Computed values

Q: What does DFT-PBEsol give for TlAl2 (P-3m1, trigonal)?
A: The density of states N(E) averaged over approximately EF ± 0.2 eV is 0.422 states/eV per atom and the Fermi velocity averaged over the Fermi surface is 12.09 10⁵ m/s.

Task: estimate the DFT (LDA) result for CoNi3Ge2Si2 (Pm, monoclinic) ((010) in-plane biaxial strain of +1.6%).
Answer: density of states N(E) averaged over approximately EF ± 0.2 eV 0.326 states/eV per atom

Task: estimate the GFN1-xTB (tight binding) result for W2Mo2S7Se (P3m1, trigonal) (remark: doubtful: it relaxed to a cell whose proportions differ from the given one's by over 8%).
Answer: compression modulus 58 GPa

Q: What does BLYP give for antiperovskite Mn3GaC (Pm-3m, cubic) (FM state)?
A: The density of states N(E) averaged over approximately EF ± 0.4 eV is 0.869 states/eV per atom, the spin polarization around the Fermi energy is -29.91 % and the maximum atom-resolved spin moment is 1.315 μ_B.
As measured, Mn3GaC (cubic perovskite type, Pm-3m) has an ordered moment of 1.8 μB (for Mn, 4.2 K, antiferromagnetic state, neutron diffraction).

Task: estimate the PBE+D3(BJ) result for SnSiO4 (C2, monoclinic).
Answer: me* 0.61 m₀

Task: estimate the DFT-r2SCAN result for NaPCrO4 (R-3, rhombohedral).
Answer: magnetic moment per atom 0.57 μB per atom

Task: estimate the DFT-PBE result for Ta3C2 (R3m, rhombohedral) (lattice fixed to that of Zr3C2).
Answer: ⟨dNN⟩ 2.264 Å and average distance from the Ta site to its first coordination shell 2.321 Å

Q: What does DFT-PBEsol give for pyrite IrO2 ((111) in-plane biaxial strain of +2%) (remark: doubtful)?
A: The density of states N(E) averaged over approximately EF ± 0.4 eV is 0.620 states/eV per atom.

Task: estimate the PET-OMAD-S (machine-learned potential) result for MgCdZnSe3 (P3m1).
Answer: second-order elastic constant C44 14.36 GPa, Poisson's ratio νH in the Hill approximation 0.351, vL (polycrystal) 3.971 km s⁻¹, polycrystalline transverse sound velocity 1.904 km s⁻¹ and Debye characteristic temperature from elastic data 216.6 K

Task: estimate the MEAM (force field) result for MnFeNi2 (Pmmm) (-1.5% biaxial strain in the (010) plane).
Answer: E_strained − E_unstrained 3.509 meV per atom and mean in-plane stress σ∥ (positive = tensile) -3.264 GPa

Task: estimate the SevenNet-0 (machine-learned potential) result for InScO3 (C2/m).
Answer: modulus of rigidity (Hill average) 31.33 GPa, Young's modulus (Voigt–Reuss–Hill average) 87.14 GPa, Poisson's ratio νH in the Hill approximation 0.391, vL (polycrystal) 5.753 km s⁻¹, polycrystalline transverse sound velocity 2.435 km s⁻¹ and Debye characteristic temperature from elastic data 348.1 K

Task: estimate the DFT-PBE result for Pb2ZrSnO6 (Pmm2, orthorhombic) ((001)-plane biaxial strain: +1%, cell clamped out of plane).
Answer: hole eff. mass (directional harmonic avg.) 0.713 m₀, E_strained − E_unstrained 2.517 meV per atom and mean in-plane stress σ∥ (positive = tensile) 2.906 GPa

Q: What does PBE+U give for EuAu4Pb6 (I-42m, tetragonal)?
A: The magnetic moment per atom is 0.65 μB per atom.

Task: estimate the MACE-MPA-0 (machine-learned potential) result for CdSnMgO3 (Pmm2, orthorhombic) (remark: without LO-TO splitting).
Answer: ω_max(Γ) 632 1/cm

Task: estimate the DFT-PBE result for Ti2TaMoSi4 (Pmm2, orthorhombic) ((001) in-plane biaxial strain of -1.5%).
Answer: calculated band gap 0.00 eV

Task: estimate the DFT-PBEsol result for a nanosheet of BiSbTe3 (under an in-plane biaxial strain of +1.5%) (remark: without LO-TO splitting).
Answer: ω_max(Γ) 164 1/cm

Q: What does DFT-PBE give for Pt3PdSiGe3 (Pm) (on the lattice of Pt3NiSiGe3)?
A: The density of states N(E) averaged over approximately EF ± 0.2 eV is 0.243 states/eV per atom.

Task: estimate the DFT-PBEsol result for MgZn2O3 (P3m1) (P3m1 order with 17% unlike pairs).
Answer: density 4.737 g/cm³, ⟨dNN⟩ 1.973 Å, unit-cell parameter a 3.254 Å and lattice parameter c 15.52 Å

Q: What does DFT-PBEsol give for TiCoCu2 (P4mm, tetragonal)?
A: The E_form is -0.12 eV atom⁻¹.

Task: estimate the DFT-PBE result for Ge3SSeTe (P3m1).
Answer: me* 0.35 m₀

Q: What does PET-MAD-S 1.6 (machine-learned potential) give for W2CrMoO12 (Imm2, orthorhombic) (at 8 gigapascals)?
A: The atomic volume is 12.9 Å³ per atom.

Task: estimate the PET-OMAD-S (machine-learned potential) result for CrMoO6 (P4mm) (remark: without LO-TO splitting).
Answer: ω_max(Γ) 1047 1/cm

Task: estimate the MACE-MPA-0 (machine-learned potential) result for SrCaRu2O6 (Amm2) (+1.6% uniaxial strain along [001]).
Answer: atomic volume 12.1 Å³ per atom

Task: estimate the DFT-PBEsol result for Cu4ICl3 (P-43m, cubic) ((111) in-plane biaxial strain of -2%).
Answer: atomic volume 20.2 Å³ per atom

Q: What does DFT-PBE give for FeIr (R-3m, rhombohedral) ((0001)-plane biaxial strain: +3%, cell clamped out of plane)?
A: The maximum atom-resolved spin moment is 2.773 μ_B.

Task: estimate the DFT-PBE result for Mg2Zn3O5 (R3m, rhombohedral) (-1% uniaxial deformation along [0001]).
Answer: unit-cell parameter a 3.277 Å, lattice parameter c 39.40 Å, density 4.415 g/cm³, ⟨dNN⟩ 1.988 Å, shortest Mg–X distance (X in the first shell) 1.984 Å and maximum first-shell bond length around magnesium 1.987 Å

Q: What does PET-OMAD-S+D3(BJ) (machine-learned potential) give for GaAlAs2 (P3m1, trigonal) ((0001) in-plane biaxial strain of -1.5%)?
A: The atomic volume is 21.6 Å³ per atom.

Q: What does LAK give for NbWO4 (Cmmm, orthorhombic) ((001) in-plane biaxial strain of +3%)?
A: The density of states N(E) averaged over approximately EF ± 0.2 eV is 0.492 states/eV per atom.

Q: What does DFT-PBE give for NaInO2 (R-3m, rhombohedral) ((0001) in-plane biaxial strain of +1.6%)?
A: The low-frequency dielectric constant is 11.9.

Task: estimate the DFT-PBE result for HfTi3Si3Ge (Pm, monoclinic) (+2% uniaxial deformation along [001]).
Answer: atomic volume 16.0 Å³ per atom

Task: estimate the DFT-PBEsol result for In (C2/m, monoclinic).
Answer: density 7.451 g/cm³, ⟨dNN⟩ 3.292 Å, unit-cell parameter a 5.712 Å, lattice constant b 3.322 Å, lattice parameter c 8.328 Å and conventional-cell β 103.7 degrees
Experimentally, In (face-centred tetragonal, I4/mmm) has a density of 7.3 g/cm³ (293.2 K).

Q: What does PET-OMat-S (machine-learned potential) give for Li5ScN2Te (P4/mmm) (remark: without LO-TO splitting)?
A: The ω_max(Γ) is 671 1/cm.